Simulation summary

An In atom (bonded to 5 O and 1 H; to 5 O without the defect; 1.94 Å from the defect) at an O vacancy holding one H (charge +1; as H on metal; the missing O was bonded to 2 In and 2 Zn; nearest metals Zn at 1.9 Å, In at 2.0 Å, Zn at 2.3 Å, In at 2.4 Å and Zn at 3.3 Å) in amorphous In-Zn oxide (In:Zn = 1:2) was studied in HSE06 on r²SCAN geometries (remark: such values missed their lab check, which had only other elements; a learned potential made the glass), where its nuclear quadrupole interaction constant C_Q(¹¹⁵In) equals 249 MHz.

An In atom (bonded to 5 O at 2.09 to 2.16 Å) (the higher in coupling of 2 such) in In-Zn-O in the amorphous phase (In:Zn at. ratio 5:1) (defect-free, quenched sample 4) was studied in HSE06 on r²SCAN geometries (remark: such values missed their lab check, which had only other elements; a learned potential made the glass), where its nuclear quadrupole interaction constant C_Q(¹¹⁵In) equals 228 MHz.

Within HSE06 on r²SCAN geometries, an In atom (neighbours O at 2.07, 2.10, 2.12, 2.30 and 2.32 Å; nearest metal In at 3.18 Å; 1.93 Å from the defect) at an O vacancy (charge +2; the missing O was bonded to 2 In and 1 Ga; nearest metals In at 1.9 Å, In at 2.3 Å, Ga at 2.6 Å, Ga at 3.1 Å and In at 3.2 Å) in amorphous In-Ga oxide (In:Ga = 1:1) (remark: such values missed their lab check, which had only other elements; a learned potential made the glass) is found to have a nuclear quadrupole interaction constant C_Q(¹¹⁵In) of -309 MHz and a quadrupole asymmetry parameter η of 0.74.

An In atom (bonded to 5 O and 1 H; to 6 O without the defect; 2.04 Å from the defect) at an O vacancy holding one H (charge +1; as H on metal; the missing O was bonded to 3 In and 1 Zn; nearest metals In at 2.2 Å, In at 2.3 Å, Zn at 2.5 Å, In at 2.6 Å and Ga at 3.3 Å) in amorphous 4:1:1 indium-gallium-zinc oxide was studied in LAK on r²SCAN geometries (remark: such values missed their lab check, which had only other elements; a learned potential made the glass), where its nuclear quadrupole interaction constant C_Q(¹¹⁵In) equals 113 MHz.

Within DFT (r2SCAN), an In atom (bonded to 6 O; 3.68 Å from the defect) at an O vacancy (charge +2; the missing O was bonded to 2 In and 1 Ga; nearest metals Ga at 2.1 Å, In at 2.2 Å, In at 2.3 Å, In at 3.2 Å and Zn at 3.3 Å) in amorphous 3:1:1 indium-gallium-zinc oxide (remark: such values missed their lab check, which had only other elements; a learned potential made the glass; includes a lasting rearrangement of the glass) is found to have a nuclear quadrupole interaction constant C_Q(¹¹⁵In) of -260 MHz and a quadrupole asymmetry parameter η of 0.80.

Within DFT (r2SCAN), an In atom (bonded to 5 O at 2.06 to 2.19 Å) in amorphous 5:1:6 indium-gallium-zinc oxide (defect-free, quenched sample 5) (remark: such values missed their lab check, which had only other elements; a learned potential made the glass) is found to have a nuclear quadrupole interaction constant C_Q(¹¹⁵In) of 284 MHz and a quadrupole asymmetry parameter η of 0.42.

An In atom (bonded to 5 O; 3.14 Å from the defect) at an O vacancy (charge +2; the missing O was bonded to 2 In and 1 Zn; nearest metals In at 2.4 Å, Zn at 2.6 Å, In at 2.8 Å, In at 3.0 Å and In at 3.1 Å) in In-Zn-O in the amorphous phase (In:Zn at. ratio 2:1) was studied in LAK on r²SCAN geometries (remark: such values missed their lab check, which had only other elements; a learned potential made the glass), where its nuclear quadrupole interaction constant C_Q(¹¹⁵In) equals 255 MHz.

Within HSE06 on r²SCAN geometries, an In atom (bonded to 5 O and 1 H; to 6 O without the defect; 2.13 Å from the defect) at an O vacancy holding one H (charge +1; as H on metal; the missing O was bonded to 4 In; nearest metals In at 2.0 Å, In at 2.3 Å, In at 2.4 Å, In at 2.8 Å and In at 4.0 Å) in In2O3 (amorphous) (remark: such values missed their lab check, which had only other elements; a learned potential made the glass) is found to have a nuclear quadrupole interaction constant C_Q(¹¹⁵In) of -248 MHz.

Within HSE06 on r²SCAN geometries, an In atom (bonded to 5 O; to 6 O without the defect; 3.68 Å from the defect) at an O vacancy with one H 2.2 Å away (charge -1; as H on metal; the missing O was bonded to 3 Ga; the metals nearest to the vacant site are Ga at 1.6 Å, Ga at 1.6 Å, Ga at 2.5 Å, Ga at 3.2 Å and Ga at 3.3 Å) in amorphous 1:3:2 indium-gallium-zinc oxide (remark: such values missed their lab check, which had only other elements; a learned potential made the glass; metals trap two of the electrons, and in HSE06 such forms are almost never as stable as charge +1) is found to have a nuclear quadrupole interaction constant C_Q(¹¹⁵In) of -451 MHz.

An In atom (bonded to 5 O at 2.07 to 2.26 Å) in amorphous 2:1:2 indium-gallium-zinc oxide (defect-free, quenched sample 7) was studied in HSE06 on r²SCAN geometries (remark: such values missed their lab check, which had only other elements; a learned potential made the glass), where its nuclear quadrupole interaction constant C_Q(¹¹⁵In) equals 402 MHz.

An In atom (bonded to 6 O; 3.72 Å from the defect) at an O vacancy (charge 0; the missing O was bonded to 2 In and 2 Zn; nearest metals In at 1.7 Å, In at 2.0 Å, Zn at 2.1 Å, Zn at 2.5 Å and In at 3.6 Å) in In-Zn-O in the amorphous phase (In:Zn at. ratio 1:1) was studied in HSE06 on r²SCAN geometries (remark: such values missed their lab check, which had only other elements; a learned potential made the glass), where its nuclear quadrupole interaction constant C_Q(¹¹⁵In) equals 171 MHz.

An In atom (neighbours O at 2.04, 2.08, 2.10 and 2.12 Å; nearest metal Zn at 3.16 Å; 3.95 Å from the defect) at an O vacancy (charge +2; the missing O was bonded to 3 Ga; nearest metals Ga at 1.6 Å, Ga at 2.1 Å, Ga at 2.7 Å, Ga at 2.7 Å and In at 3.2 Å) in InGaZnO4 quenched into the amorphous state at 3 K ps⁻¹ was studied in HSE06 on r²SCAN geometries (remark: such values missed their lab check, which had only other elements; a learned potential made the glass; includes a lasting rearrangement of the glass), where its nuclear quadrupole interaction constant C_Q(¹¹⁵In) equals -230 MHz and its quadrupole asymmetry parameter η equals 0.38.

An In atom (bonded to 4 O at 2.04 to 2.12 Å) in amorphous 2:1:3 indium-gallium-zinc oxide (defect-free, quenched sample 5) was studied in DFT (r2SCAN) (remark: such values missed their lab check, which had only other elements; a learned potential made the glass; the sign means little, as η is near 1), where its nuclear quadrupole interaction constant C_Q(¹¹⁵In) equals -275 MHz and its quadrupole asymmetry parameter η equals 0.97.

Within LAK on r²SCAN geometries, an In atom (with a share of the trapped electrons; neighbours O at 2.17, 2.20 and 2.29 Å; nearest metal In at 2.92 Å; 4.08 Å from the defect) at an O vacancy holding one H (charge -1; as H on metal; the missing O was bonded to 2 In and 2 Ga; nearest metals Ga at 1.8 Å, In at 2.4 Å, Ga at 2.5 Å, In at 3.1 Å and In at 3.3 Å) in amorphous In-Ga-Zn oxide (In:Ga:Zn = 2:3:1) (remark: such values missed their lab check, which had only other elements; a learned potential made the glass; it may ionize in a larger cell; metals trap two of the electrons, and in HSE06 such forms are almost never as stable as charge +1) is found to have a nuclear quadrupole interaction constant C_Q(¹¹⁵In) of -334 MHz and a quadrupole asymmetry parameter η of 0.52.

An In atom (bonded to 6 O; 3.52 Å from the defect) at an O vacancy (charge 0; the missing O was bonded to 1 In and 2 Ga; nearest metals Ga at 1.5 Å, In at 2.1 Å, Ga at 2.1 Å, In at 3.0 Å and In at 3.5 Å) in In-Ga-O in the amorphous phase (In:Ga at. ratio 2:1) was studied in DFT (r2SCAN) (remark: such values missed their lab check, which had only other elements; a learned potential made the glass), where its nuclear quadrupole interaction constant C_Q(¹¹⁵In) equals 175 MHz and its quadrupole asymmetry parameter η equals 0.29.

An In atom (bonded to 4 O; 3.34 Å from the defect) at an O vacancy (charge 0; the missing O was bonded to 3 Ga; nearest metals Ga at 2.2 Å, Ga at 2.3 Å, Ga at 2.3 Å, Zn at 2.8 Å and Ga at 3.1 Å) in amorphous 1:4:1 indium-gallium-zinc oxide was studied in DFT (r2SCAN) (remark: such values missed their lab check, which had only other elements; a learned potential made the glass; includes a lasting rearrangement of the glass), where its nuclear quadrupole interaction constant C_Q(¹¹⁵In) equals -136 MHz and its quadrupole asymmetry parameter η equals 0.51.

Within DFT (r2SCAN), an In atom (neighbours O at 2.12, 2.12, 2.14, 2.14 and 2.18 Å; nearest metal Ga at 3.27 Å; 2.84 Å from the defect) at interstitial H (charge +1; as a hydroxyl; nearest metals In at 2.4 Å, In at 2.6 Å, Ga at 2.8 Å, In at 2.8 Å and In at 3.0 Å) in In-Ga-O in the amorphous phase (In:Ga at. ratio 3:1) (remark: such values missed their lab check, which had only other elements; a learned potential made the glass; includes a lasting rearrangement of the glass) is found to have a nuclear quadrupole interaction constant C_Q(¹¹⁵In) of 281 MHz and a quadrupole asymmetry parameter η of 0.28.

Within LAK on r²SCAN geometries, an In atom (bonded to 6 O; 2.70 Å from the defect) at interstitial H (charge +1; as a hydroxyl; nearest metals Zn at 2.4 Å, Ga at 2.4 Å, Zn at 2.6 Å, In at 2.7 Å and Ga at 2.8 Å) in amorphous 1:1:4 indium-gallium-zinc oxide (remark: such values missed their lab check, which had only other elements; a learned potential made the glass; includes a lasting rearrangement of the glass) is found to have a nuclear quadrupole interaction constant C_Q(¹¹⁵In) of -214 MHz.

An In atom (bonded to 6 O; 3.84 Å from the defect) at an O vacancy holding two H (charge 0; as two H on metals; the missing O was bonded to 4 In; nearest metals In at 2.1 Å, In at 2.2 Å, In at 2.5 Å, In at 2.5 Å and Ga at 3.6 Å) in amorphous 3:1:2 indium-gallium-zinc oxide was studied in DFT (r2SCAN) (remark: such values missed their lab check, which had only other elements; a learned potential made the glass), where its nuclear quadrupole interaction constant C_Q(¹¹⁵In) equals 62 MHz and its quadrupole asymmetry parameter η equals 0.74.

Within DFT (r2SCAN), an In atom (with a share of the trapped electrons; neighbours O at 2.08, 2.10, 2.13 and 2.30 Å; nearest metal In at 2.94 Å; 3.59 Å from the defect) at interstitial H (charge -1; as a hydroxyl; nearest metals Zn at 2.3 Å, Zn at 2.4 Å, In at 2.5 Å, Zn at 2.7 Å and Ga at 2.8 Å) in amorphous 5:1:3 indium-gallium-zinc oxide (remark: such values missed their lab check, which had only other elements; a learned potential made the glass; the structure isn't a minimum in HSE06; it may ionize in a larger cell; metals trap two of the electrons, and in HSE06 such forms are almost never as stable as charge +1; includes a lasting rearrangement of the glass; the sign means little, as η is near 1) is found to have a nuclear quadrupole interaction constant C_Q(¹¹⁵In) of -77 MHz and a quadrupole asymmetry parameter η of 0.72.

An In atom (bonded to 5 O at 2.02 to 2.24 Å) in amorphous In-Ga-Zn oxide (In:Ga:Zn = 10:1:1) (defect-free, quenched sample 7) was studied in DFT (r2SCAN) (remark: such values missed their lab check, which had only other elements; a learned potential made the glass), where its nuclear quadrupole interaction constant C_Q(¹¹⁵In) equals -224 MHz and its quadrupole asymmetry parameter η equals 0.79.

An In atom (bonded to 6 O; 3.31 Å from the defect) at interstitial H (charge +1; as a hydroxyl; nearest metals Ga at 2.5 Å, In at 2.6 Å, In at 2.8 Å, In at 3.1 Å and In at 3.3 Å) in amorphous 3:2:1 indium-gallium-zinc oxide was studied in LAK on r²SCAN geometries (remark: such values missed their lab check, which had only other elements; a learned potential made the glass; the sign means little, as η is near 1), where its nuclear quadrupole interaction constant C_Q(¹¹⁵In) equals -226 MHz.

Within DFT (r2SCAN), an In atom (bonded to 5 O and 1 H; to 6 O without the defect; 1.93 Å from the defect) at an O vacancy holding two H (charge 0; as two H on metals; the missing O was bonded to 1 In and 2 Ga; nearest metals Ga at 1.6 Å, Ga at 2.1 Å, In at 2.4 Å, Ga at 3.2 Å and Ga at 3.6 Å) in In-Ga-O in the amorphous phase (In:Ga at. ratio 1:5) (remark: such values missed their lab check, which had only other elements; a learned potential made the glass; the sign means little, as η is near 1) is found to have a nuclear quadrupole interaction constant C_Q(¹¹⁵In) of -204 MHz and a quadrupole asymmetry parameter η of 0.97.

An In atom (with a share of the trapped electrons; neighbours O at 2.20, 2.25, 2.26, 2.27 and 2.38 Å; nearest metal Zn at 2.72 Å; 2.13 Å from the defect) at an O vacancy with one H 3.5 Å away (charge -1; as H on metal; the missing O was bonded to 1 In and 3 Zn; the metals nearest to the vacant site are Zn at 1.5 Å, Zn at 2.0 Å, Zn at 2.1 Å, In at 2.1 Å and In at 3.5 Å) in In-Zn-O in the amorphous phase (In:Zn at. ratio 1:3) was studied in LAK on r²SCAN geometries (remark: such values missed their lab check, which had only other elements; a learned potential made the glass; it may ionize in a larger cell; metals trap two of the electrons, and in HSE06 such forms are almost never as stable as charge +1; the sign means little, as η is near 1), where its nuclear quadrupole interaction constant C_Q(¹¹⁵In) equals 169 MHz and its quadrupole asymmetry parameter η equals 0.97.